At the r²SCAN level, the (11-20) surface of SrIrZnSn (R3m) (8.8 Å film) shows an E_surf of 0.96 J/m^2.

According to BEEF-vdW, a (0001) film of Ti6Bi2N (about 14 Å thick (on the ordered crystal's own axes), with Sb for the outermost Bi) (remark: doubtful) has an electron work function of 4.03 eV.

At the GGA-PBEsol level, Zn substituting for Mn in Ca3MnNiO6 (R-3c) (1 in 4) (remark: not the ground state; doubtful: the moment doesn't fit the electron count, so bands are partly filled on this k-mesh) shows a net magnetic moment of the simulation cell (spin only) of 17.77 Bohr magnetons and a maximum site-projected spin moment of 2.381 Bohr magnetons.

At the HSE level, the (11-20) surface of ilmenite NiTiO3 (R-3) (5.0 Å film) (remark: not the ground state) shows an E_surf of 1.36 J/m^2.

According to r²SCAN, the Cu_Fe defect in Pd6FeW (P4/mmm) (1/4 substitution) has a N(E) within ~0.4 eV of EF of 0.597 states/eV per atom, a spin polarization near the Fermi level of -23.96 %, a net magnetic moment of the simulation cell (spin only) of 13.99 Bohr magnetons and a maximum site-projected spin moment of 3.642 Bohr magnetons.

According to HSE, the neutral V_S defect (site 6 of 6) in Cd8S6SeTe (R3m) (48 atoms per supercell) has an average nearest-neighbor outward relaxation at the defect site of -0.221 Å and a maximum atomic displacement in the host lattice of 0.683 Å.

According to r²SCAN, Cr substituting for Nb in TaNbW2 (P4/mmm) (1 in 8) has a cell length a of 3.213 Å, a lattice parameter c of 6.436 Å, an average of the 8 shortest interatomic distances from the doping site of 2.731 Å and a change in average atomic volume of -1.099 %.

According to GGA-PBEsol, ZrRh2 (Pnma) has an E_form of -0.73 eV/atom.

At the GGA-PBEsol level, the neutral H_i defect in MnSrTeO6 (P312) (27 atoms per supercell, pure elements as reference) shows an E_f of 0.03 eV.

At the HSE03 level, IrLaMgSi2 (I-4m2) shows a calculated VBM–CBM gap of 0.00 eV.

According to r²SCAN+SOC, the Ta_Hf defect in HfY2N3 (P-3m1) (1/4 substitution) has a N(E) within ~0.4 eV of EF of 0.216 states/eV per atom.

At the GGA-PBEsol level, In2Ag2STe2Se (C2) shows a VRH shear modulus G of 14.05 GPa, a VRH-averaged elastic modulus E of 38.31 GPa, an ω_max(Γ) of the simulation cell of 279.4 1/cm, a mixing energy relative to Ag2In2STe3 and Ag2In2SSe3 in the C2 structure of 10.54 meV per atom, a Poisson's ratio (Hill) of 0.363 and a longitudinal sound velocity vl (polycrystalline) of 3.358 km/s.

According to SevenNet-l3i5 (machine-learned potential), a neutral Rb vacancy in Rb2OsF2Cl4 (C2/m) (36-atom cell, from the pure elements) has an E_f of 3.36 eV.

According to HSE, BiIn2Ti5 (Fmmm) has a calculated VBM–CBM gap of 0.00 eV.

According to EAM (force field), CoW5Ta6 (Immm) has a ΘD (elastic) of 295.3 K.

At the AM05 level, a (0001) thin film of CuPd3 (thickness of about 9 Å, with substitution of the outermost Cu by Au) shows an electron work function of 5.37 eV.

According to r²SCAN+D3(BJ), Mg3Zn8Al (Cm) has a N(E) within ~0.4 eV of EF of 0.257 states/eV per atom.

According to PET-MAD-S 1.6 (machine-learned potential), the (1 0 0) surface of W5NbTa2 (I4/mmm) (11.3 Å slab) has an E_surf of 3.11 J/m^2.

At the r²SCAN level, Mg substituting for Sn in EuCdSn (P63mc) (1 in 12) shows a spin polarization near the Fermi level of 93.19 %, a net magnetic moment of the simulation cell (spin only) of 84.41 Bohr magnetons and a maximum site-projected spin moment of 6.951 Bohr magnetons.

According to r²SCAN, CaBa2TeO6 (Fm-3m) has a calculated Eg (direct) of 4.174 eV.

At the LDA level, the (110) surface of CrIr2Zn (P4/mmm) (9.6 Å film) (remark: doubtful: it includes the strain energy of another functional's geometry) shows an E_surf of 2.96 J/m^2.

According to r²SCAN, the (101) surface of WNi3Zn2 (P4/mmm) (12.9 Å film) has a N(E) within ~0.2 eV of EF of 0.557 states/eV per atom.

According to r²SCAN+SOC, the (1 1 0) surface of half-Heusler PbPtHf (6.8 Å slab) (remark: doubtful: it includes the strain energy of another functional's geometry) has an E_surf of 1.64 J/m^2.

According to SCAN+rVV10, AgPtLa2Mg4 (Amm2) (remark: doubtful: it includes the strain energy of another functional's geometry) has an E_form of -0.57 eV/atom.